iron germanide (Fe3Ge) in Pm-3m | DFT (PBE) | bulk modulus K: 179 GPa